Simulation summary

formula  symmetry  case  theory  result  measured
Mg2YFe2 intermetallic  I4/mmm  -  r²SCAN+rVV10  formation energy 0.2 eV/atom  -
CdB2GeO6  R-3  -  RPA@r²SCAN  formation energy -2.2 eV/atom  -
ordered Cs0.5Rb0.5TlHgS2  P2  +1% biaxial strain in the (001) plane  r²SCAN  cell volume per atom 35 Å3/atom  -
Mg2Si  Fm-3m  -2% biaxial strain in the (111) plane  rSCAN  calculated direct band gap 2.277 eV  unstrained Mg2Si (Fm-3m): smallest direct gap = 2.17 eV